DFT results

Q: What does ωB97M-V/SMD//B3LYP-D4 give for the rupture of the B–O linkage in [B(OH)3-OSiH3]⁻, a molecular cluster model of borosilicate glass, on reaction with OH⁻ under aqueous conditions (dissociative reaction path, 1 M etchant, 3 added explicit waters) (remark: this method missed its lab check; continuum solvation is poor at so high a charge)?
A: The Gibbs energy of the reactant complex relative to the separated reactants (25 °C) is 34.2 kJ/mol, the Gibbs energy of the first transition state relative to the separated reactants (B-O breaks, 25 °C) is 57.3 kJ/mol, the Gibbs energy of the intermediate relative to the separated reactants (with the bond broken and nothing in its place, 25 °C) is 30.4 kJ/mol, the Gibbs energy of the second transition state relative to the separated reactants (B-O forms, 25 °C) is 58.9 kJ/mol and the Gibbs energy of the product complex relative to the separated reactants (25 °C) is 7.6 kJ/mol.

Q: What does HSE06 give for orthorhombic Al4CoLa (Pmma) (r2SCAN-relaxed structure, b < c < a)?
A: The ballistic conductance per area (across the (001) plane) is 0.102 ×10¹⁵ S/m², the ballistic conductance per area (across the (100) plane) is 0.0934 ×10¹⁵ S/m², the ballistic conductance per area (across the (010) plane) is 0.0751 ×10¹⁵ S/m², the ballistic conductance per area (across the (110) plane) is 0.0838 ×10¹⁵ S/m², the ballistic conductance per area (across the (101) plane) is 0.104 ×10¹⁵ S/m² and the ballistic conductance per area (across the (011) plane) is 0.0884 ×10¹⁵ S/m².

Task: estimate the r2SCAN+rVV10 result for the reaction HfCp(NMe2)3 → C11H22HfN3* + H* (by C-H scission; HfCp(NMe2)3 = (cyclopentadienyl)tris(dimethylamido)hafnium) at a full inhibitor layer of C6H6 (bound by C6H6 → C6H5* + ½ H2; 2.7 per nm²), less one molecule per cell, on clean W(110) surface (cell footprint 1.48 nm²).
Answer: Bader charge of the reacting W atom at the transition state 0.21 e, Bader charge of the reacting C atom at the transition state -0.43 e and Bader charge of the reacting H atom at the transition state -0.10 e

Q: What does HSE06 ΔSCF on r2SCAN+rVV10 geometries give for a B atom (in B2H6; bonded to 3 H, and to O of the surface) of reacted B2H6 (rearranged) on amorphous Al2O3 surface at a coverage of 7.2 OH per nm² (surface coverage 0.90 nm⁻²) (remark: its lab check passed, but had no case like this; one small patch, and a learned potential made the glass; the surface is metastable, as it has a lower form; other products may be lower)?
A: The core-level B 1s binding energy (from the vacuum level of the adsorbate-free surface, calibrated to one measured line) is 195.39 eV.

Task: estimate the LAK with a full core hole on r2SCAN geometries result for an O atom (neighbours Ga at 1.90 Å (which has 6 O), Zn at 1.96 Å (5 O), In at 2.02 Å (5 O); 3.18 Å from the defect) at an O vacancy (charge +2; the missing O was bonded to 3 In and 1 Zn; nearest metals In at 2.4 Å, In at 2.6 Å, Zn at 2.6 Å, In at 2.7 Å and In at 3.3 Å) in a-InGaZnO (In:Ga:Zn = 4:1:1) (convolved with a 1 eV broadening function, energies calibrated on the observed peak of ZnO) (remark: such values missed their lab check; a learned potential made the glass).
Answer: onset of the O K-edge absorption (where the cross-section reaches 0.25 Mb) 531.02 eV, centroid of the O K-edge absorption (over 528 to 548 eV) 538.89 eV, peak energy of the O K-edge absorption (1st of 4 peaks) 534.6 eV, peak energy of the O K-edge absorption (2nd of 4 peaks) 537.3 eV, peak energy of the O K-edge absorption (3rd of 4 peaks) 539.1 eV and peak energy of the O K-edge absorption (4th of 4 peaks) 541.0 eV

Task: estimate the r²SCAN result for w-GaN:Sc with Sc at 33.3% of cation sites (relaxed lattice parameters and positions (zero stress), one Ga32Sc16N48 SQS, no configurational averaging).
Answer: lattice constant a 3.304 Å and lattice constant c 5.208 Å

Q: What does LAK + Landauer transport give for B segregated to the Σ17 (530)[001] symmetrical tilt grain boundary in body-centered cubic Mo (interstitial impurity, 3.46 impurity atoms per nm²) (remark: the same calculation in r2SCAN missed its lab check on pure metals' clean boundaries; the solute changed the boundary's structure; may not be converged)?
A: The specific resistance added to the clean boundary's is -0.055 fΩ m², the specific resistance is 0.881 fΩ m², the mean electron reflection probability is 50.5 % and the Landauer conductance per area is 0.5727 ×10¹⁵ S/m².

Task: estimate the HSE06 ΔSCF on r2SCAN geometries result for an O atom (neighbours Ga at 1.84 Å (which has 4 O), Ga at 1.91 Å (5 O), Zn at 2.09 Å (4 O), In at 2.65 Å (6 O); 2.54 Å from the defect) at interstitial H (charge -1; as H on metal; nearest metals Zn at 1.8 Å, Zn at 2.0 Å, Ga at 2.0 Å, Ga at 2.8 Å and Zn at 3.1 Å) in amorphous InGaZnO4 (cooled at 3 K/ps) (remark: not checked against measurements; a learned potential made the glass; usually not the lowest form at this charge; without the cell's charged background, about 0.2 eV higher per unit of positive charge).
Answer: core-level O 1s binding-energy shift (relative to its element's mean in the defect-free film) -0.56 eV

Task: estimate the r²SCAN result for La,Gd-codoped polar orthorhombic (Pca2_1) HfO2 with La on 6.25% and Gd on 6.25% of the cation sites and compensating vacancies on 3.12% of the O sites (fully relaxed, one Hf28La2Gd2O62 special quasirandom structure (SQS), single-domain, x_1 along the long axis and x_3 along P, with P referenced to fluorite) (remark: not checked against measurements).
Answer: piezoelectric constant d33 -1.1 pm/V, piezoelectric constant d31 0.0 pm/V, piezoelectric constant d32 -2.1 pm/V, piezoelectric constant d15 0.4 pm/V, piezoelectric constant d24 11.8 pm/V and piezoelectric constant d33,f of a clamped film (along c) -1.82 pm/V

Task: estimate the PBEsol ΔSCF on r2SCAN+rVV10 geometries result for a surface Si atom (bonded to 3 O, and to Si of the adsorbate; 1.7 Å below the adsorbate-free surface's top heavy atom) beside reacted SiH2 (turned into H3OSi (with OH from the slab, on Si)) on α-cristobalite SiO2(101) with 4.9 Q³ silanols/nm² (surface coverage 0.61 nm⁻²) (remark: its lab check passed, but had no case like this; other products may be lower).
Answer: core-level Si 2p3/2 binding energy (from the vacuum level of the adsorbate-free surface, calibrated to one measured line) 107.63 eV and core-level Si 2p3/2 binding-energy shift (relative to the substrate's own line) -0.77 eV

Experimentally, Ge (Fd-3m) has a defect level above the valence band of 0.1 eV (for Ag, acceptor, 0/-, substitutional, DLTS) and a defect level below the conduction band of 0.29 eV (for Ag, acceptor).
Task: estimate the DD-r2SCAN result for a silver substitutional in alpha-Ge (net magnetization 1 μB (q = 0), 2 μB (q = -1)) (remark: the spin is unsure).
Answer: transition level above valence band (0/-1) 0.24 eV and transition level below conduction band (0/-1) 0.46 eV

Task: estimate the transition-state theory on r2SCAN+rVV10 result for FC6H4NH2 adsorbed on bare Cu(111) (0.88 nm² cell).
Answer: Arrhenius activation energy of molecular desorption (250 °C) 1.07 eV, log10 of the prefactor of molecular desorption in s⁻¹ (250 °C) 17.4, log10 of the rate constant of molecular desorption in s⁻¹ (150 °C) 4.6, log10 of the rate constant of molecular desorption in s⁻¹ (250 °C) 7.1, log10 of the rate constant of molecular desorption in s⁻¹ (350 °C) 8.7 and log10 of the rate constant of molecular desorption in s⁻¹ (450 °C) 9.9

Task: estimate the PBEsol result for wurtzite Al0.67Sc0.33N with C on 2.08% of the anion sites and O on 2.08% of the anion sites (stress-free, one quasi-random Al32Sc16CN46O cell) (remark: not checked against measurements).
Answer: lattice constant a 3.275 Å and lattice constant c 4.958 Å

Task: estimate the CCSD(T)//ωB97X-D3(BJ) result for the dissociative attachment process e + CF3CH=CHF → F⁻ + CHFCHCF2 in the gas phase (parent molecule: (E)-1,3,3,3-tetrafluoropropene) (remark: not checked against measurements).
Answer: thermochemical threshold energy at 0 K 1.69 eV

Q: What does r2SCAN+rVV10 give for RuCpEt(CO)2 adsorbed on bare monoclinic WO3(001) (not dissociated, surface concentration 0.92E14 cm-2)?
A: The shortest bond from adsorbate O to surface W is 2.47 Å, the largest change in Ru-C bond length on adsorption is -0.024 Å and the largest change in C-O bond length on adsorption is 0.018 Å.

Task: estimate the ωB97M-V//ωB97X-D3(BJ) result for gaseous BHEt2 (name: diethylborane).
Answer: vertical ionization energy 10.49 eV and adiabatic ionization energy 9.57 eV

Task: estimate the B2GP-PLYP-D3(BJ)//ωB97X-D3(BJ) result for the loss of NH2 from SnH2(NH2) to give SnH2 in the gas phase (remark: not checked against measurements).
Answer: bond dissociation energy at 0 K 2.05 eV

Task: estimate the r2SCAN-D4//ωB97X-D3(BJ) result for the gas-phase dissociative electron attachment e⁻ + SO2Br2 → SOBr2⁻ + O (remark: not checked against measurements).
Answer: thermochemical threshold energy at 0 K 1.22 eV

Task: estimate the transition-state theory on rev-vdW-DF2//r2SCAN+rVV10 result for the reaction Hf(NEtMe)4 → HfC12H32N4(H)* (in which the surface's O-H bond parts, with what it took from the surface in brackets; Hf(NEtMe)4 = tetrakis(ethylmethylamido)hafnium) at a full inhibitor layer of (dimethylamino)trimethylsilane (bound by SiMe3(NMe2) + H* → SiC3H9* + C2H7N; 2.5 per nm²), less one molecule per cell, on amorphous HfO2 with 6.7 OH per nm² (1.19 nm² cell, gas at 10 Pa) (remark: not checked against measurements; a product has no bond to the surface, and might desorb; crowded by its periodic images; one patch of a glass that a learned potential made; the product can fall back, so it assumes a further step that takes 1 s; with estimated vibrations).
Answer: log10 of the net rate per site in s⁻¹, ignoring competing reactions (150 °C) -10.6, log10 of the net rate per site in s⁻¹, ignoring competing reactions (250 °C) -12.5 and log10 of the net rate per site in s⁻¹, ignoring competing reactions (350 °C) -13.7

Q: What does ωB97X-D3(BJ) give for gaseous SnCl4(SMe2)⁻ (doublet, anion of: tetrachloro(dimethyl sulfide)tin)?
A: The largest Cl-Sn-S angle is 180 degrees.

Q: What does PBEsol give for Ce-doped t-HfO2 (P42/nmc, 37.5% Ce on cation sites) (relaxed lattice parameters and positions (zero stress), one Hf20Ce12O64 SQS, no configurational averaging) (remark: the same calculation in r2SCAN+rVV10 missed its lab check; the tetragonal cell is distorted, and is tetragonal only on average)?
A: The mean static permittivity (at fixed strain) is 32.2, the lowest principal static permittivity (at fixed strain) is 26.7, the middle principal static permittivity (at fixed strain) is 34.6 and the highest principal static permittivity (at fixed strain) is 35.3.

Q: What does TASK give for a stack of SiO2 on diamond(111) (interface #2) (remark: one small model of the interface; the same calculation in HSE06 missed its lab check)?
A: The valence band offset (VBM of diamond less that of amorphous SiO2) is 3.70 eV and the conduction band offset (CBM of amorphous SiO2 less that of diamond) is 0.47 eV.

Task: estimate the rev-vdW-DF2 result for *CH2CC + *O → *CHCC + *OH on Rh(211) (remark: this method missed its lab check).
Answer: activation barrier from the separately adsorbed reactants 1.26 eV

Task: estimate the RPBE//r2SCAN+rVV10 result for the reaction Hf* + 4 F* + HBr(g) → HfF3Br(g) + HF(g) at the added Hf atom (originally bonded to 6 F) on HfF4(100) surface with one added formula unit of HfF4 (simulation cell with a 1.52 nm² cross-section parallel to the surface) (remark: r2SCAN+rVV10 missed its lab check on which materials etch).
Answer: overall reaction energy per atom removed 0.09 eV

Task: estimate the HSE06 (relaxed in HSE06) result for hydrogen interstitial (H_i) in a-In-Ga-Zn-O with In:Ga:Zn = 10:1:1 (N = 177 atoms, sample 3) (remark: a learned potential made the glass; not checked against measurements; the RPA puts such levels lower in energy).
Answer: transition level below conduction band (+1/-1, between each charge's most stable site, counting only the hydride at -1) -1.22 eV and transition level below conduction band (+1/-1, between each charge's most stable site) -1.11 eV

Q: What does PBEsol on r2SCAN+rVV10 geometries give for a free-standing (110) slab of tetragonal (P42/nmc) ZrO2 with 6 cation layers (indexed with a = 3.6 Å, b = 3.6 Å, c = 5.2 Å, coverage of 2 HCl per 26 Å² on each surface) (remark: not checked against measurements)?
A: The energy of the crystal that it was cut from relative to the bulk monoclinic (P21/c) phase is 78.7 meV per cation.

Task: estimate the HSE06 on r2SCAN geometries result for a Ga atom (bonded to 4 O at 1.80 to 1.85 Å) (the lower in coupling of 2 such) in a-InGaZnO (In:Ga:Zn = 1:2:1) (no defects, quench #3) (remark: such values missed their lab check; a learned potential made the glass).
Answer: quadrupole coupling C_Q of ⁷¹Ga -12.3 MHz

Task: estimate the ωB97M-V//ωB97X-D3(BJ) result for the gas-phase dissociation AlMe(NCO)⁺ → Al(NCO)⁺ + CH3 (remark: not checked against measurements).
Answer: dissociation energy at 0 K 3.90 eV

Q: What does optB88-vdW//rev-vdW-DF2 give for CHCHCO* → CCHCO* + H* on Ru(0001) (remark: not checked against measurements)?
A: The reaction energy (each species adsorbed separately) is -0.15 eV.

Task: estimate the ωB97M(2)//PBE0-D3(BJ) result for the gas-phase reaction SeEt2 → SeHEt + C2H4 (remark: not checked against measurements).
Answer: activation enthalpy at 298 K (one step) 265.1 kJ/mol

Task: estimate the r²SCAN result for polar orthorhombic (Pca21) ZrO2 with Cr on 6.25% of the cation sites and compensating vacancies on 1.56% of the O sites (stress-free, one quasi-random Zr30Cr2O63 cell, lowest unconstrained path found for polarization reversal in 32 formula units) (remark: not checked against measurements; the saddle is unconfirmed).
Answer: switching barrier 26.2 meV per formula unit

Q: What does LAK on r2SCAN geometries give for a Zn atom (bonded to 5 O; 3.39 Å from the defect) at interstitial H (charge -1; as H on metal; nearest metals Ga at 1.6 Å, Ga at 2.3 Å, Zn at 2.6 Å, Zn at 3.1 Å and Zn at 3.3 Å) in a-InGaZnO (In:Ga:Zn = 1:3:6) (remark: such values missed their lab check; a learned potential made the glass; usually not the lowest form at this charge; the sign means little, as η is near 1)?
A: The quadrupole coupling C_Q of ⁶⁷Zn is 14.0 MHz.